DFT results

Calculations on TiO2:Te (rutile, 1 Te_Ti in 8 f.u.) (stress-free, space group C2/m, the ideal rutile cell's axes a ≤ b) with LDA (remark: the same calculation in r2SCAN+rVV10 missed its lab check; functionals disagree on whether it's polar; the gap is narrow, which makes responses unsure; undoped rutile TiO2 comes out much too soft) yield a fractional soft-mode contribution to ε_ion along a of 0.52, a soft-mode fraction of the ionic dielectric constant along b of 0.52 and a soft-mode fraction of the ionic dielectric constant along c of 0.34.